Computed values

gas-phase protolysis SiH(N(CH3)2)(NH2)2 + NH3 → Si(N(CH3)2)(NH2)3 + H2
functional: transition-state theory with Eckart tunneling on ωB97M-V//ωB97X-D3(BJ)
remark: this method missed its lab check on rates
log10 P$_{rxn}$ (per collision, T = 100 °C, high-pressure limit): -25.0
log10 P$_{rxn}$ (per collision, T = 200 °C, high-pressure limit): -20.9
log10 P$_{rxn}$ (per collision, T = 300 °C, high-pressure limit): -18.2
log10 P$_{rxn}$ (per collision, T = 400 °C, high-pressure limit): -16.3

diamond (Fd-3m) with 1.56% of the C atoms replaced by Al (2.8×10²¹ cm⁻³), neutral dopants in a periodic supercell, undoped r2SCAN lattice parameters, without SOC
functional: LAK on r2SCAN geometries
remark: not checked against measurements; its carriers are neither clearly free nor bound
minority-spin energy shift of the lowest split CBM component (doped minus undoped): 0.030 eV
spectral weight (SW) of the lowest-energy minority-spin level arising from CBM splitting: 48 %
doping-induced shift of the second-lowest level of the split conduction band edge (minority spin): 0.132 eV
share of the conduction-band-edge spectral weight in its second-lowest split component (minority spin): 44 %

amorphous In-Ga-Zn oxide (In:Ga:Zn = 1:2:1), Ga atom (bonded to 5 O at 1.85 to 2.14 Å), defect-free, quenched sample 6
functional: r2SCAN with semicore states
remark: such values missed their lab check; a learned potential made the glass
gallium-71 quadrupolar coupling C_Q: 18.1 MHz

AlCl adsorbed on the (10-11) facet of Ni$_{2}$Al$_{3}$ with Al as the terminating layer
functional: RPBE//rev-vdW-DF2
remark: the same calculation in rev-vdW-DF2 missed its lab check
energy of adsorption (negative = exothermic): -2.11 eV
formation energy w.r.t. Al(s) + HCl(g) + H$_{2}$(g): -1.77 eV